compound; symmetry; case; method; remark; result
β-Si3N4; P63/m; interstitial O next to interstitial O, in its lowest form at each charge; DD-r2SCAN; not checked against measurements; "relaxation volume in charge state 0 12.5 Å3; dE_f/dε for biaxial strain in the (001) plane, tension positive, q = 0 -286 meV/%; dE_f/dε for uniaxial stress ∥ [100] (ε > 0 in tension, q = 0, min. over orientations) -125 meV/%; strain derivative of the defect formation energy for uniaxial stress along [100] (tensile strain positive), charge state 0, maximum over defect orientations -15 meV/%"
4H-carborundum; -; boron at the silicon position next to the oxygen interstitial (B(Si)–Oᵢ), lowest formation energy configuration for each q; DFT-HSE06; not checked against measurements; "V_rel (q = -1, E_F = VBM) 3.1 Å3; relaxation volume ΔV_rel of the -1 charge state, Fermi energy at the conduction band edge 2.7 Å3; formation energy shift per percent of tensile biaxial (001) strain, q = -1, at E_F = E_V -129 meV/%; rate of change of the formation energy with uniaxial-stress tensile strain along [100], q = -1, Fermi energy at the valence band edge, lowest value over orientations -115 meV/%; upper limit over orientations of the formation energy vs. tensile strain slope, uniaxial stress along [100], charge -1, Fermi energy at the valence band edge 78 meV/%"
fcc metallic rhodium; -; substitutional ruthenium atom (Ru(Rh)); DFT-PBEsol; this method missed its lab check; "V_rel -0.2 Å3; slope of the defect formation energy versus biaxial strain in the (111) plane (tensile positive) 5 meV/%; strain derivative of the defect formation energy under uniaxial tension along [100] 1 meV/%"
diamond cubic elemental silicon; #227; substitutional germanium atom next to a substitutional nitrogen atom (Ge(Si)–N(Si)), lowest formation energy configuration for each q; DFT-HSE06; -; "relaxation volume in charge state 0 -17.3 Å3; dE_f/dε for biaxial strain in the (001) plane, tension positive, q = 0 133 meV/%; dE_f/dε for uniaxial stress ∥ [110] (ε > 0 in tension, q = 0, min. over orientations) 5 meV/%; strain derivative of the defect formation energy for uniaxial stress along [110] (tensile strain positive), charge state 0, maximum over defect orientations 120 meV/%"
monoclinic hafnium dioxide; #14; ruthenium at the hafnium position (Ru(Hf)), lowest formation energy configuration for each q; DFT-HSE06; not checked against measurements; relaxation volume in charge state 0 -2.5 Å3
zinc-blende boron nitride; -; oxygen at the nitrogen position next to oxygen at the nitrogen position (O(N)–O(N)), lowest formation energy configuration for each q; DFT-HSE06; not checked against measurements; "relaxation volume in charge state 0 4.0 Å3; biaxial strain coefficient of the defect formation energy ((001) plane, tensile positive), lowest value over all orientations, charge state 0 -248 meV/%; largest (most positive or least negative) strain derivative of the formation energy among defect orientations, (001) biaxial tension, q = 0 23 meV/%; dE_f/dε for uniaxial stress ∥ [110] (ε > 0 in tension, q = 0, min. over orientations) -303 meV/%; strain derivative of the defect formation energy for uniaxial stress along [110] (tensile strain positive), charge state 0, maximum over defect orientations 53 meV/%"
InGaZnO₄ (indium gallium zinc oxide); #10; lithium at the zinc position next to silicon at the gallium position (Li(Zn)–Si(Ga)), cation-ordered cell, minimum-energy defect configuration for every charge state; DD-r2SCAN; not checked against measurements; "relaxation volume in charge state 0 -4.6 Å3; dE_f/dε for biaxial strain in the (001) plane, tension positive, q = 0 117 meV/%; formation energy change per unit tensile strain under [100] uniaxial stress, defect charge 0 13 meV/%"
zinc-blende SiGe; F-43m; Cr on Si's site, an ordered alloy, in its lowest form at each charge; DFT-HSE06; not checked against measurements; "relaxation volume in charge state 0 5.6 Å3; dE_f/dε for biaxial strain in the (001) plane, tension positive, q = 0 -39 meV/%; formation energy change per unit tensile strain under [110] uniaxial stress, defect charge 0 -19 meV/%"